Computed values

1. MnFe2Pt (space group Pmm2), +1.5% uniaxial strain along [010]: PBE (remark: doubtful) maximum first-shell Fe–neighbour separation r_max 3.064 Å
2. Fe2OSe (space group Cmmm), +2% biaxial strain in the (001) plane: PBEsol maximum first-shell Fe–neighbour separation r_max 1.959 Å, out-of-plane strain ε_⊥ for the (001) orientation -3.520 %